Calculated properties

The band of the bend of SiH bonded to three Si (mixed with the bend of H bonded to Ge and Si; 2 modes per cell) at the reacting site after the step GeH3* → GeH* + H2(g) (at two bonded surface atoms (Si-GeH3 and Si-H)) on otherwise hydrogen-terminated Si(110) surface (1.3 nm² cell) was studied in r²SCAN+rVV10 (remark: the product may have lower forms), where its harmonic freq. (intensity-weighted avg.) equals 630 cm-1 and its harmonic vibrational frequency upon H-to-D isotopic substitution equals 455 cm-1.
The band of the antisymmetric Si-C stretch of CH3 bonded to Si (mixed with the rock of CH3 bonded to Si; symmetric Si-N stretch of NH bonded to two Si; the higher in wavenumber of 2 such; one mode per cell) at the reacting site after the step N-H* + SiMe3(NMe2) → N-SiMe3* + HNMe2 on low-cristobalite SiO₂(101) (NH₂ coverage: 4.9 nm⁻²) (1.6 nm² cell) was studied in r²SCAN+rVV10 (remark: such values missed their lab check in r2SCAN+rVV10; one of several forms of this termination; the product may have lower forms), where its harmonic vibrational wavenumber ν̃ equals 723 cm-1.
The band of the Ge-H stretch of GeH bonded to three Ge (8 modes per cell) on Ge(100)-(2×1) with the dangling bond of each dimer atom saturated by H (1.3 nm² cell) was studied in PBEsol, where its harmonic freq. (intensity-weighted avg.) equals 1999 cm-1.
Within r²SCAN, the C(O)–Si(Hf) pair in monoclinic HfO₂ (No. 14) (charge -2, at a 4-fold site of O, C1 symmetry, local vibrational mode: the 2nd highest of 2, shared by the defect's Si and C) (remark: its lab check passed, but had no case like this; may lie within the host's longitudinal optical band) is found to have an ω_harm of 854 cm-1, an ω_harm (defect ²⁸Si → ³⁰Si) of 850 cm-1, a harmonic frequency with ¹³C substituted for ¹²C at the defect C atom of 832 cm-1 and an ω_harm (¹⁶O→¹⁸O, one O at 2.77 Å from defect C) of 852 cm-1.
Within r²SCAN+rVV10, a loss peak (mostly the N-H stretch of weakly hydrogen-bonded NH bonded to two Si) in the infrared difference spectrum (after less before, reacting groups only, field normal to the surface, 20 cm-1 line width) of the step N-H* + Hf(OMe)4 → N-Hf(OMe)3* + MeOH on β-Si3N4(0001) with 6.0 NH2 and 6.0 NH per nm² (1.5 nm² cell) (remark: such values missed their lab check in r2SCAN+rVV10; the product may have lower forms) is found to have a harmonic vibrational wavenumber ν̃ of 3392 cm-1.
The B(Si)–Hᵢ pair in 4H-SiC (4H polytype, charge 0, C3v symmetry, local vibrational mode: the 2nd highest of 3, in a phonon gap) was studied in RPBE at r²SCAN's lattice (remark: its lab check passed, but had no case like this), where its ω_harm (96-site cell, 1 k-point) equals 668 cm-1.
gaseous VOF⁻ (quartet, anion of: fluorooxovanadium) was studied in ωB97X-D3(BJ), where its harmonic frequency ω_1 (of 3 modes, lowest first) equals 158 cm-1, its harmonic frequency ω_2 (of 3 modes, lowest first) equals 548 cm-1 and its harmonic frequency ω_3 (of 3 modes, lowest first) equals 946 cm-1.
Interstitial H in wurtzite GaN (P63mc) (charge +1, C3v symmetry, local vibrational mode: the 2nd highest of 2, mostly of atoms other than the defect's H, 2-fold degenerate, in a phonon gap) was studied in r²SCAN (remark: its lab check passed, but had no case like this), where its ω_harm equals 493 cm-1 and its wavenumber ν̃ in the harmonic approximation from the smaller displacement set of the XC functional comparison equals 505 cm-1.
The band of the Al-O stretch of OH bonded to two Al (mixed with the motion of the slab's own bonds; one mode per cell) at the reacting site after the step O-H* + SiMe3Cl → O-SiMe3* + HCl on hydroxylated α-Al₂O₃(0001) with a bridging OH density of 15.3 nm⁻² (1.4 nm² cell) was studied in PBEsol (remark: such values missed their lab check in r2SCAN+rVV10; the product may have lower forms; less sure, as it couples to atoms that were held), where its harmonic vibrational wavenumber ν̃ equals 645 cm-1.
Within HSE06 at r²SCAN's lattice, a Nᵢ center in bixbyite In₂O₃ (No. 206) (charge +3, C2 symmetry, local vibrational mode: the 2nd highest of 3, an asymmetric O-N-O stretch) (remark: its lab check passed, but had no case like this) is found to have an ω_harm of 1367 cm-1.
The band of the bend of NH bonded to three Al (12 modes per cell) on saturated AlN(10-10) with one Al–NH₂ bond per topmost Al and one N–H bond per topmost N (0.9 nm² cell) was studied in rev-vdW-DF2, where its harmonic freq. (intensity-weighted avg.) equals 950 cm-1.
gaseous IrHCl⁻ (triplet, anion of: chlorohydridoiridium) was studied in ωB97X-D3(BJ), where its harmonic frequency ω_1 (of 4 modes, lowest first) equals 291 cm-1, its harmonic frequency ω_2 (of 4 modes, lowest first) equals 408 cm-1, its harmonic frequency ω_3 (of 4 modes, lowest first) equals 410 cm-1 and its harmonic frequency ω_4 (of 4 modes, lowest first) equals 1974 cm-1.
Within RPBE at r²SCAN's lattice, the v(Ti)–Hᵢ pair in anatase TiO₂ (charge -3, C1 symmetry, local vibrational mode: the highest of 2, mainly a stretch of O-H) (remark: rough, as the stretch pulls hard on its neighbours) is found to have an ω_harm of 3062 cm-1.
Within ωB97X-D3(BJ), gaseous LuCl3 (name: lutetium trichloride) is found to have a harmonic frequency ω_1 (of 6 modes, lowest first) of 38 cm-1, a harmonic frequency ω_2 (of 6 modes, lowest first) of 79 cm-1, a harmonic frequency ω_3 (of 6 modes, lowest first) of 81 cm-1, a harmonic frequency ω_4 (of 6 modes, lowest first) of 346 cm-1, a harmonic frequency ω_5 (of 6 modes, lowest first) of 368 cm-1 and a harmonic frequency ω_6 (of 6 modes, lowest first) of 368 cm-1.
gaseous SeOBr2⁺ (doublet, cation of: dibromooxoselenium) was studied in ωB97X-D3(BJ), where its harmonic frequency ω_1 (of 6 modes, lowest first) equals 104 cm-1, its harmonic frequency ω_2 (of 6 modes, lowest first) equals 130 cm-1, its harmonic frequency ω_3 (of 6 modes, lowest first) equals 209 cm-1, its harmonic frequency ω_4 (of 6 modes, lowest first) equals 312 cm-1, its harmonic frequency ω_5 (of 6 modes, lowest first) equals 337 cm-1 and its harmonic frequency ω_6 (of 6 modes, lowest first) equals 718 cm-1.
Within ωB97X-D3(BJ), gaseous YI3⁻ (doublet, anion of: yttrium triiodide) is found to have a harmonic frequency ω_1 (of 6 modes, lowest first) of 17 cm-1, a harmonic frequency ω_2 (of 6 modes, lowest first) of 33 cm-1, a harmonic frequency ω_3 (of 6 modes, lowest first) of 36 cm-1, a harmonic frequency ω_4 (of 6 modes, lowest first) of 130 cm-1, a harmonic frequency ω_5 (of 6 modes, lowest first) of 219 cm-1 and a harmonic frequency ω_6 (of 6 modes, lowest first) of 220 cm-1.
Within PBEsol, the band of the P-H stretch of PH bonded to two In and P (4 modes per cell) on InP(100)-(2×2), ending in P dimers with one H each (1.4 nm² cell) is found to have a harmonic freq. (intensity-weighted avg.) of 2321 cm-1.
Within r²SCAN, the Cd(Ga)–Hᵢ pair in zinc-blende GaP (charge 0, C3v symmetry, local vibrational mode: the 4th highest of 4, mostly of atoms other than the defect's H, in a phonon gap) (remark: its lab check passed, but had no case like this) is found to have an ω_harm of 280 cm-1.